Simulation summary

| crystal | space group | system | theory | remark | result |
|---|---|---|---|---|---|
| BaBiCuS3 | Cmcm | - | DFT-PBEsol | doubtful | hole conductivity effective mass (directional harmonic mean) 2.426 mₑ |
| monoclinic Ge4H8N2S2 | C2/c | - | r2SCAN+rVV10 | - | hole conductivity effective mass (directional harmonic mean) 2.577 mₑ |
| BaLaBS4 | C2/m | - | DFT (r2SCAN) | doubtful | hole conductivity effective mass (directional harmonic mean) 1.040 mₑ |
| CdMg2Zn2SeTe4 | Cm | - | optPBE-vdW | - | hole conductivity effective mass (directional harmonic mean) 0.315 mₑ |
| tetragonal SnAgBaNaS4 | I-4 | - | DFT-PBEsol | - | hole conductivity effective mass (directional harmonic mean) 1.042 mₑ; modulus of rigidity (Hill average) 14.51 GPa; Hill Young's modulus EH 38.88 GPa; elastic stiffness constant C11 75.86 GPa; elastic stiffness constant C12 37.62 GPa |
| tetragonal ordered Hf0.5Ti0.5S2 | I-4 | - | GLLB-SC | - | hole conductivity effective mass (directional harmonic mean) 2.074 mₑ |
| C10H4Cl2N4S4 | P21/c | - | rVV10 | doubtful | hole conductivity effective mass (directional harmonic mean) 1.971 mₑ |
| monoclinic C26H10F4S4 | P21/c | - | DFT (LDA) | doubtful | hole conductivity effective mass (directional harmonic mean) 4.892 mₑ |
| triclinic Sc2Si4O11 | P-1 | - | MGGAC | doubtful | hole conductivity effective mass (directional harmonic mean) 5.861 mₑ |
| monoclinic In8AsP3Sb4 | C2 | - | SOGGA11 | doubtful: the gap is so narrow that the bands may be inverted | hole conductivity effective mass (directional harmonic mean) 0.058 mₑ |
| tetragonal ZnAg2SiTe4 | I-4 | constrained to the Na2ZnSiTe4 lattice | TASK | - | hole conductivity effective mass (directional harmonic mean) 0.358 mₑ |
| monoclinic C5H8S3 | C2/c | - | TASK | doubtful | hole conductivity effective mass (directional harmonic mean) 3.917 mₑ |
| trigonal Cu2CaS2 | P-3m1 | - | DFT-PBEsol | - | hole conductivity effective mass (directional harmonic mean) 0.387 mₑ |
| InAlTeSe2 | Cm | - | TASK | - | hole conductivity effective mass (directional harmonic mean) 0.680 mₑ |
| monoclinic Cd2Ge3O8 | C2/m | under uniaxial strain of +2.4% in the [100] direction | DFT-PBEsol | doubtful | hole conductivity effective mass (directional harmonic mean) 1.878 mₑ |
| monoclinic BiKSTe | Cm | - | DFT-PBEsol | doubtful | hole conductivity effective mass (directional harmonic mean) 1.277 mₑ |
| cubic SnCaS2 | Fd-3m | - | DFT-PBEsol | - | hole conductivity effective mass (directional harmonic mean) 0.499 mₑ; relative energy E_rel (reference: P4/mmm ordering) 48.75 meV/atom |
| GaAl4P2As3 | R3m | +3.6% shear strain between [11-20] and [0001] | AK13 | - | hole conductivity effective mass (directional harmonic mean) 0.344 mₑ |
| Ga4B2N4AsP | Cm | - | mBEEF | - | hole conductivity effective mass (directional harmonic mean) 0.313 mₑ |
| orthorhombic Al3N2P | Cmc21 | - | DFT-PBEsol | doubtful | hole conductivity effective mass (directional harmonic mean) 0.952 mₑ |
| orthorhombic C6H11AuCl2S3 | P212121 | under uniaxial strain of +2% in the [001] direction | optB88-vdW | - | hole conductivity effective mass (directional harmonic mean) 5.247 mₑ; energy difference ΔE with respect to the unstrained lattice 0.270 meV/atom; tension-positive uniaxial stress 0.357 GPa |
| rhombohedral TaBiBa2O6 | R-3 | at 6 GPa | DFT (r2SCAN) | doubtful | hole conductivity effective mass (directional harmonic mean) 0.395 mₑ |
| ThZrTiO6 | Cm | +0.8% uniaxial strain along [100] | hybrid DFT (HSE06) | doubtful | hole conductivity effective mass (directional harmonic mean) 1.480 mₑ |
| monoclinic Cd2BaRb2Se4 | C2/m | - | MGGAC | doubtful | hole conductivity effective mass (directional harmonic mean) 1.087 mₑ |